compound	space group	method	result
monoclinic C15H7N3S2	P21/m, #11	r2SCAN+rVV10 shifted to the HSE06 gap	refractive index at 589 nm (along b) 1.70; refractive index at 589 nm (at 54° from c) 2.14; refractive index at 589 nm (at 31° from a) 3.05
Ta2MoCo	P4/mmm	r²SCAN	colour CIELAB (L*) 80; colour CIELAB (a*) 1; colour CIELAB (b*) -1; colour CIELAB (C*) 2
tetragonal Rb2SeBr4Cl2	I4/mmm, #139	r2SCAN+rVV10	electron density of states mass 1.1 m_e; effective density of conduction states at 300 K 2.8e+19 per cm³; distance to the next conduction band 1.15 eV; hole mass 1.2 m_e; hole density of states mass 2.9 m_e; effective density of valence states at 300 K 1.2e+20 per cm³
higher manganese silicide Mn4Si7	-	r²SCAN	electrons per atom (filled shells, Mn 3d) 6.3; band centre from the valence band top (filled shells, Mn 3d) -1.86 eV; electrons per atom (filled shells, Si 3p) 2.7; band centre from the valence band top (filled shells, Si 3p) -4.81 eV